Compound & Case & Method & Remark & Maximum deposition temperature within the ALD window, scanned from 50 to 400 °C [°C] \\
\hline
thermal ALD of Ru on Ru(10-15) from Ru(EtCp)2, then O2 & doses: 10 Pa for 2 s then 100 Pa for 10 s, with 5 s purges & a mean-field microkinetic model on optB88-vdW//rev-vdW-DF2 (worse than guessing on published processes) & this model missed its lab check; every site acts as a step edge in the model; the precursor already loosens a ligand as it lands; the model has no sink for the precursor's carbon, so any that stays limits growth; no sign that the precursor is stable; saturation is unsure, as dense layers rebuild the surface & 400 \\
thermal ALD of Rh on Rh(111) from Rh(EtCp)(CO)2, then N2H4 & doses: 10 Pa for 2 s then 100 Pa for 10 s, with 5 s purges & a mean-field microkinetic model on rev-vdW-DF2 (worse than guessing on published processes) & this model missed its lab check; the model has no sink for the precursor's carbon, so any that stays limits growth; no sign that the precursor is stable; rests on which adsorbates are assumed to crowd each other; the precursor may go on decomposing, so the real window may end far lower; the film may be impure & 400 \\